MgIrIn (Pmmm), interstitial H by r2SCAN -> Eb of one added H atom -0.06 eV, lattice volume expansion due to a single hydrogen interstitial 2.8 Å3, H-induced change in net cell magnetic moment (one atom added) 0.00 μ_B
Zr₈ZnN₄ (I4/m, #87), interstitial hydrogen atom by r2SCAN -> Eb of one added H atom 0.75 eV, lattice volume expansion due to a single hydrogen interstitial 1.7 Å3, H-induced change in net cell magnetic moment (one atom added) 0.00 μ_B
CuZr₄N₂ (Cmcm, #63), interstitial hydrogen atom by r2SCAN -> Eb of one added H atom 0.95 eV, lattice volume expansion due to a single hydrogen interstitial 1.1 Å3, H-induced change in net cell magnetic moment (one atom added) 0.00 μ_B
Al₂₁Pd₈ (I4₁/a, #88), interstitial hydrogen atom by r2SCAN -> Eb of one added H atom -0.77 eV, lattice volume expansion due to a single hydrogen interstitial 3.5 Å3, H-induced change in net cell magnetic moment (one atom added) 0.00 μ_B
MnP-type nickel monosilicide (Pnma, #62), interstitial hydrogen atom by revTPSS -> Eb of one added H atom -1.17 eV, lattice volume expansion due to a single hydrogen interstitial 4.2 Å3, H-induced change in net cell magnetic moment (one atom added) 0.00 μ_B
Zr4N5 (C2/m), interstitial H by r2SCAN (remark: in a cell of 18 atoms) -> Eb of one added H atom -0.53 eV, lattice volume expansion due to a single hydrogen interstitial 0.8 Å3
Sc₅S₇ (C2/m, #12), interstitial hydrogen atom by r2SCAN -> Eb of one added H atom -0.45 eV, lattice volume expansion due to a single hydrogen interstitial 3.2 Å3, H-induced change in net cell magnetic moment (one atom added) 0.00 μ_B
PtMg₃ (P6₃cm, #185), interstitial hydrogen atom by r2SCAN -> Eb of one added H atom 0.09 eV, lattice volume expansion due to a single hydrogen interstitial 2.6 Å3, H-induced change in net cell magnetic moment (one atom added) 0.00 μ_B
Ga₄V₂Mg (I4/mmm, #139), interstitial hydrogen atom by r2SCAN -> Eb of one added H atom -0.29 eV, lattice volume expansion due to a single hydrogen interstitial 1.9 Å3, H-induced change in net cell magnetic moment (one atom added) 0.00 μ_B
InFe₇N₂ (Fm3̄m, #225), interstitial hydrogen atom by r2SCAN -> Eb of one added H atom -0.51 eV, lattice volume expansion due to a single hydrogen interstitial 0.6 Å3
Ga₄Mg₈Sr (I4/mmm, #139), interstitial hydrogen atom by r2SCAN -> Eb of one added H atom 0.32 eV, lattice volume expansion due to a single hydrogen interstitial -1.0 Å3, H-induced change in net cell magnetic moment (one atom added) 0.00 μ_B
ordered Hg₀.₅Cd₀.₅Te (P4̄m2, #115), interstitial hydrogen atom by r2SCAN+rVV10 (remark: may include the filling of a band) -> Eb of one added H atom -1.48 eV
Pt₃Ni₂Sr (P6/mmm, #191), interstitial hydrogen atom by r2SCAN -> Eb of one added H atom 0.01 eV, lattice volume expansion due to a single hydrogen interstitial 2.2 Å3, H-induced change in net cell magnetic moment (one atom added) 0.14 μ_B
zirconium silicate (I4₁/amd, #141), interstitial hydrogen atom by r2SCAN -> Eb of one added H atom -3.17 eV, lattice volume expansion due to a single hydrogen interstitial 6.1 Å3, H-induced change in net cell magnetic moment (one atom added) 0.99 μ_B
TlPdTb (P6̄2m, #189), interstitial hydrogen atom by r2SCAN (remark: 4f moments left out) -> Eb of one added H atom 0.40 eV, lattice volume expansion due to a single hydrogen interstitial 3.5 Å3, H-induced change in net cell magnetic moment (one atom added) 0.00 μ_B
Pd₆B (C2/c, #15), interstitial hydrogen atom by r2SCAN -> Eb of one added H atom 0.19 eV, lattice volume expansion due to a single hydrogen interstitial 4.0 Å3, H-induced change in net cell magnetic moment (one atom added) 0.00 μ_B